formula  system  theory  remark  bond dissociation energy D_0 [eV]
vapor-phase W(C$_{6}$H$_{6}$)(CO)$_{2}$ splitting into neutral W(C$_{6}$H$_{6}$)(CO) and CO fragments  -  PBE0-D3(BJ)//ωB97X-D3(BJ)  not checked against measurements  2.63
LaO + Cl channel of gas-phase LaOCl dissociation  -  r²SCAN-D4//ωB97X-D3(BJ)  not checked against measurements  4.98
the gas-phase dissociation ScCl2Br → ScClBr + Cl  -  ωB97M-V//ωB97X-D3(BJ)  not checked against measurements; unsure, as CCSD(T) disagrees  5.05
unimolecular decomposition of FSO3H(g) to OSFO2(g) and H(g)  parent molecule: fluorosulfonic acid  r²SCAN-D4//ωB97X-D3(BJ)  not checked against measurements  4.26
gas-phase dissociation Y(SMe)3 → Y(SMe)2 + SMe  -  r²SCAN-D4//ωB97X-D3(BJ)  not checked against measurements  3.79
gas-phase dissociation NHSiMe3 → (CH3)2SiNH + CH3  parent molecule: trimethylsilylaminyl radical  ωB97M-V//ωB97X-D3(BJ)  not checked against measurements  1.81
AsF$_{2}$ + H channel of gas-phase AsHF$_{2}$ dissociation  -  PBE0-D3(BJ)//ωB97X-D3(BJ)  not checked against measurements  2.74
gas-phase dissociation TeH(NMe2) → Te(NMe2) + H  -  B2GP-PLYP-D3(BJ)//ωB97X-D3(BJ)  not checked against measurements  2.41
CuCl + F channel of gas-phase CuFCl dissociation  -  CCSD(T)//ωB97X-D3(BJ)  not checked against measurements  3.35
vapor-phase P(OH)$_{2}$ splitting into neutral P(OH) and OH fragments  -  B2GP-PLYP-D3(BJ)//ωB97X-D3(BJ)  not checked against measurements  4.00
gas-phase dissociation Si(O)Me2 → Si(O)Me + CH3  -  ωB97M-V//ωB97X-D3(BJ)  not checked against measurements  3.67
the gas-phase dissociation SnH2(thf) → SnH(thf) + H  thf: tetrahydrofuran  B2GP-PLYP-D3(BJ)//ωB97X-D3(BJ)  not checked against measurements  2.67